| Crystal | System | Functional | Result |
|---|---|---|---|
| bare β-Si3N4(10-10) slab | etch step ClF3(g) → ClF2 (on 2 N) + F (on 1 Si), with the surface's N-Si and N-Si parted (ClF3 breaking its Cl-F bond), 1.32 nm² cell | r²SCAN+rVV10 | highest occupied level of the slab (before the step, relative to vacuum) -5.13 eV; lowest unoccupied level of the slab (before the step, relative to vacuum) -3.27 eV; change in the cell's outward dipole (with the products adsorbed, from the surface before the step) -0.50 e Å |
| α-cristobalite SiO2(101) with a single-silanol surface concentration of 4.9 × 10¹⁴ cm⁻² | reaction O-SiI3* + H2O → O-SiI2(OH)* + HI (co-reactant's ligand exchange; following O-H* + SiI4 → O-SiI3* + HI; the grafted Si is bonded to one O of the surface), 1.63 nm² cell | r²SCAN+rVV10 | highest occupied level of the slab (before the step, relative to vacuum) -6.91 eV; lowest unoccupied level of the slab (before the step, relative to vacuum) -2.83 eV; change in the cell's outward dipole (at the transition state, from the surface before the step) -0.30 e Å |